Simulation summary

Compound; Space group; Case; Functional; Remark; m*_DOS (all valleys, 300 K) [m0]; 300 K effective density of states of the band [×10¹⁹ per cm³]; Modelled thermopower at room temperature for a carrier density of 1 × 10¹⁸ cm⁻³ [μV K⁻¹]; PF_max (model, 300 K) [μW/(cm K²)]; ε_inf; low-frequency dielectric constant ε(0)
β-indium monoselenide; P6_3/mmc, hexagonal; electrons as charge carriers; PBEsol on HSE06 bands; -; 0.13; 0.12; -220; 8.5; 6.80; 9.3
tetragonal ordered Mg0.5Zn0.5Se; P-4m2, tetragonal; p-type carriers; PBEsol on HSE06 bands with spin–orbit coupling; -; 1.3; 3.6; 500; 7.8; 5.10; 7.8
orthorhombic ordered In0.5Ga0.5N; Pmc2_1, orthorhombic; electrons as charge carriers; PBEsol on HSE06 bands; -; 0.14; 0.13; -210; 17; 6.20; 11.4
lonsdaleite silicon; -; p-type carriers; PBEsol on HSE06 bands with spin–orbit coupling; -; 0.45; 0.75; 330; 35; 11.9; 11.9
cuprite (cuprous oxide); -; electrons as charge carriers; PBEsol on HSE06 bands; -; 0.86; 2.0; -440; 32; 7.20; 8.1
HgO; P3221; electrons; PBEsol on HSE06 bands with spin–orbit coupling; -; 1.8; 6.2; -520; 4.0; 5.40; 11.3
zincblende gallium arsenide; -; electrons as charge carriers; PBEsol on HSE06 bands; -; 0.064; 0.040; -130; 29; 11.3; 13.3
Zn4Te3Se; P-43m; holes; PBEsol on HSE06 bands with spin–orbit coupling; -; 0.76; 1.7; 420; 12; 7.30; 10.0
FeSi-type ruthenium monosilicide; -; electrons as charge carriers; PBEsol on HSE06 bands with spin–orbit coupling; -; 15; 150; -760; 36; 30.1; 45.9
orthorhombic antimony selenide; -; p-type carriers; PBEsol on HSE06 bands with spin–orbit coupling; -; 2.6; 10; 590; 9.6; 15.0; 71.7
B1 yttrium nitride; -; electrons as charge carriers; PBEsol on HSE06 bands; The power factor isn't converged with the carriers' mesh of wavevectors; 0.67; 1.4; -390; 35; 9.50; 85.8
cubic ordered AlSb0.25As0.75; P-43m, cubic; p-type carriers; PBEsol on HSE06 bands with spin–orbit coupling; -; 0.78; 1.7; 400; 20; 9.00; 10.9